{"compound": "La2Pt3Sn", "space_group": "P63/mmc, no. 194", "system": "Sb_{Sn} center, sublattice concentration 1/6", "method": "r2SCAN", "substitution energy [eV]": -0.71}
{"compound": "Hf2Mn3Ga", "space_group": "P63/mmc, no. 194", "system": "Pb_{Ga} center, sublattice concentration 1/6", "method": "r2SCAN", "substitution energy [eV]": 2.28}